crystal; symmetry; case; theory; remark; result; experimental value
In4GeS3; I4/mmm, #139; ε_[100] = +1%, uniaxial; r²SCAN; -; lowest optical phonon at the zone centre (negative if imaginary) 46.83 cm⁻¹; -
AuBa2; Fm-3m, #225; -; GGA-PBEsol; without LO-TO splitting; top optical phonon 78 cm-1; -
Cu2Pb3GeAs6; P1; -; BEEF-vdW; doubtful: it includes the strain energy of another functional's geometry; energy of mixing from CuGe2As3 and CuPb2As3 in the Cc structure 10.56 meV/atom; -
Cu4PdZr; F-43m, #216; -; HSE; -; lowest optical phonon at the zone centre (negative if imaginary) 99.11 cm⁻¹; -
Sn3SrO4; P-62c, #190; -; DD-r2SCANH+SOC; -; calculated smallest direct gap 2.926 eV; -
ZnCuAuZr; F-43m, #216; -; PET-OMat-S (machine-learned potential); -; volume 16.7 Å³/atom; -
ordered Ge0.5Si0.5O2; Cmmm, #65; -; r2SCAN+D3(BJ); -; calculated band gap 4.16 eV; -
AlSc2O; P6_3/mmc, #194; -; MACE-MPA-0 (machine-learned potential); -; "elastic constant C44 82.14 GPa; Poisson's ratio (Hill average) 0.242; longitudinal speed of sound in a polycrystal 7.573 km/s; transverse speed of sound in a polycrystal 4.418 km/s; elastic Debye temperature 582.2 K"; -
WC-type molybdenum monophosphide; -; strained +4.5% in shear between [0001] and [11-20]; GGA-PBEsol; -; phonon-limited resistivity at 300 K 10.6 μΩ cm; -
AlGa2InAs4; I-4, #82; -; r²SCAN; -; calculated band gap 1.09 eV; -
La2O3 (lanthanum sesquioxide); R-3c, #167; -; DD-RSH-CAM; -; calculated smallest direct gap 6.663 eV; La2O3 (C-form, Ia-3): optical gap 5.6 eV (film, onset of strong absorption, UV absorption edge)
Al2InN3; P3m1, #156; external pressure of 4.5 GPa; r²SCAN; without LO-TO splitting; top optical phonon 828 cm-1; -